First-principles data

vanadium(IV) oxide(M), bands: r2scan by constrained RPA (on r²SCAN's bands without spin) => repulsion U in the frontier d bands by constrained RPA 3.1 eV, Hund's coupling J in the frontier d bands by constrained RPA 0.43 eV, ratio U/W of the frontier d bands by constrained RPA 1.17, ratio of the cost of moving an electron between two ions to its orbitals' spread by hopping 1.37
AgK₄S₄Tl [I222], (010)-oriented surface by DFT (r2SCAN) => surface energy 0.23 J/m2
cubic lithium zinc antimonide by r²SCAN+rVV10 => shear modulus 37 GPa, Young's modulus 90 GPa
BeSi₂Y₂ [P4/mbm] by DFT (r2SCAN) => density 4.16 g/cm³, energy above competing phases 221 meV/atom, cohesive energy 4.85 eV/atom, states at Fermi level 0.25 per eV per atom
BaMnSc2S5 [Cmc21] by DFT (r2SCAN) => energy of formation -1.98 eV/atom
Nb₂Te₅ [P3̄m1] by r²SCAN+rVV10 => calculated band gap 0.00 eV
Al₂CuN₄P [Pc] by DFT (r2SCAN) => shear modulus 116 GPa, Young's modulus 295 GPa
NaInO2 [R-3m], (10-14) surface by DFT (r2SCAN) => ionization energy 5.27 eV
Bi₂S₆SnZr [P2₁/m] by r²SCAN+rVV10 => density 5.75 g/cm³, energy above competing phases 36 meV/atom, cohesive energy 4.14 eV/atom
Ni₂Pd₃ [I4/mmm], (100)-oriented surface by DFT (r2SCAN) => work function 4.89 eV
Nb₃S₆Sb [R3m] by PET-OMat, harmonic, on a structure that the potential relaxed and DFT didn't => lowest optical phonon at Γ (negative if imaginary) by a learned potential 6 cm⁻¹, highest phonon at Γ without the LO shift by a learned potential 406 cm⁻¹, lowest phonon among the waves that double the cell (negative if imaginary) by a learned potential 6 cm⁻¹, most imaginary phonon (negative, or 0 if there is none) by a learned potential 0 cm⁻¹, top of the phonon spectrum by a learned potential 406 cm⁻¹, mean phonon frequency by a learned potential 240 cm⁻¹
O₇Ru₂W [Cmmm] by r²SCAN+rVV10 => volume 12.7 Å³/atom
MnS₂ (manganese disulphide) [Pa3̄], double counting: fixed, bands: r2scan, kelvin: 600 by r²SCAN+DMFT at 600 K with a fixed double counting => magnetic ions' share of the states at the poorer edge of the gap by DMFT, taken as 0 if there is no gap or a wide band sets it 0.00 %
Ni2Rh2O5 [P1] by r²SCAN+U => volume 10.0 Å³/atom
FeNb5O14 [P-1] by DFT (r2SCAN) => volume 13.4 Å³/atom
AcAs [Fm3̄m] by DFT (r2SCAN) => electronic permittivity by r2SCAN 13.86
Si2ON2 [Cmc21] by r²SCANh => calculated least direct gap 6.44 eV, density 2.82 g/cm³, energy above competing phases -26 meV/atom; vs lab value: density = 2.84 g/cm³ (sinoite, calculated from X-ray cell)
MoO₆PdRu [P1] by DFT (r2SCAN) (remark: the magnetic order is undecided) => net moment 0.05 μB/atom
LaF₃ (lanthanum trifluoride) [Pm3̄n] by a fit to the RPA's screening (on r²SCAN's bands) => inverse range of the screening 1.52 Å⁻¹
Cr₄S₁₂VW [Amm2] by DFT (r2SCAN) => shear modulus 21 GPa, Young's modulus 52 GPa
BeGeSb₄Tl₂ [I4̄] by DFT (r2SCAN) => calculated band gap 0.00 eV
CdZn4Te5 [I-4m2] by r²SCAN with spin-orbit coupling => spin splitting at the valence edge in r2SCAN 0.000 meV, linear coefficient of the valence edge's spin splitting in r2SCAN 0.00 eV Å, share of Rashba's pattern in the valence edge's spins in r2SCAN 0.00 %, spin splitting at the conduction edge in r2SCAN 0.000 meV, linear coefficient of the conduction edge's spin splitting in r2SCAN 0.01 eV Å
GaIn₂O₆V [P6̄m2] by DFT (r2SCAN) => shear modulus 75 GPa, Young's modulus 200 GPa
O₆Ru₂W [P2/c] by DFT (r2SCAN) => net moment 0.00 μB/atom